1. HfZrTi2Si4 (space group Pmm2): MACE-MPA-0 (machine-learned potential) volume per atom 16 Å³/atom
2. Al3AsSb2 (space group I-4m2): LDA (remark: doubtful) mean high-frequency relative permittivity 11.41, isotropically averaged refractive index n(λ → ∞) 3.378
3. fcc cobalt: GGA-PBE B$_0$ 212 GPa [lab value: bulk modulus = 187 GPa (fcc)]
4. potassium hexafluoroplatinate(IV) (K$_2$PtF$_6$) (space group P-3m1): r²SCAN computed E$_g$ (direct) 3.177 eV
5. Pb$_3$Ge$_5$ (space group P3m1), fixed Sn$_3$Ge$_5$ cell: GGA-PBE density of states within about 0.2 eV of the Fermi energy 0.139 states/eV per atom
6. Tl2LiInCl6 (space group P4/mmm): PET-OMat-S (machine-learned potential) volume per atom 28 Å³/atom
7. Al$_5$CuAg$_4$ (space group P-6m2), at p = 1.5 GPa: PET-OMat-S (machine-learned potential) volume per atom 16 Å³/atom
8. FeAgF$_4$ (space group P2$_1$/c): r²SCAN net spin moment 0.0 μB per atom
9. Al$_4$NiRu (space group R-3m), fixed RuNiSi$_4$ cell: GGA-PBE mean nearest-neighbor separation 2.379 angstrom, mean bond length between the Al site and its 10 nearest neighbours 2.635 angstrom
10. MoWO$_4$ (space group Cm): RPBE direction-averaged hole mass m$_h$ (harmonic mean) 0.486 m₀
11. ZrHfPb$_2$O$_6$ (space group P4/mmm), at p = 6 GPa: HSE06@PBE computed E$_g$ (direct) 3.508 eV
12. Co$_2$ReWP$_2$ (space group Pmn2$_1$): rSCAN density of states within about 0.4 eV of the Fermi energy 0.657 states/eV per atom
13. V$_2$TiRuO$_8$ (space group Imm2), fixed HfTiV$_2$O$_8$ cell: LDA density of states within about 0.4 eV of the Fermi energy 0.349 states/eV per atom
14. HfZrO$_4$ (space group P-4m2), uniaxially strained by +1.2% along [110]: GGA-PBE lattice parameter along the a axis 3.622 angstrom, length of lattice vector c 5.246 angstrom, density ρ 8.053 g/cc, mean nearest-neighbor separation 2.076 angstrom, shortest Zr–neighbor distance in the first coordination shell 2.081 angstrom, largest Zr–ligand distance in the first coordination shell 2.081 angstrom
15. zinc-blende GaAs (space group F-43m): PBE0@PBE computed bandgap energy 1.4 eV [lab value: band gap = 1.42 eV (298 K, direct)]
16. AlGaInAs$_3$ (space group P3m1): r²SCAN computed E$_g$ (direct) 0.602 eV
17. anti-K2NiF4-type Sr$_4$P$_2$O, +3% equibiaxial strain in (001): GGA-PBE CBM effective mass 0.31 m₀
18. Al$_3$NPAs (space group P3m1), -0.8% equibiaxial strain in (0001): GGA-PBEsol lattice parameter along the a axis 3.628 angstrom, length of lattice vector c 9.154 angstrom, density ρ 3.196 g/cc, mean nearest-neighbor separation 2.143 angstrom, shortest P–neighbor distance in the first coordination shell 2.288 angstrom, largest P–ligand distance in the first coordination shell 2.352 angstrom
19. Zn$_2$Cd$_2$Se$_3$Te (space group Cm), -3% equibiaxial strain in (001): GGA-PBEsol total energy per atom referenced to zero strain 11.28 meV per atom, mean in-plane stress (negative in compression) -2.267 GPa
20. Ge$_3$Si$_3$N$_8$ (space group Pm): PET-MAD-S 1.6 (machine-learned potential) formation energy per atom -0.7 eV/atom
21. Pt2Ni3Ge2Si3 (space group P3m1): GGA-PBEsol lattice parameter along the a axis 3.659 angstrom, length of lattice vector c 12.95 angstrom, density ρ 8.800 g/cc, mean nearest-neighbor separation 2.386 angstrom
22. ZrHfCN (space group Cm), uniaxially strained by -1.6% along [100]: LDA lattice parameter along the a axis 10.51 angstrom, cell length b 3.235 angstrom, length of lattice vector c 9.106 angstrom, density ρ 10.48 g/cc, mean nearest-neighbor separation 2.255 angstrom, shortest C–neighbor distance in the first coordination shell 2.244 angstrom
23. CsCl-type RuSc, +1.5% equibiaxial strain in (001): PW91 computed bandgap energy 0.0 eV
24. EuGeS3 (space group P-1): PBE+U formation energy per atom -1.4 eV/atom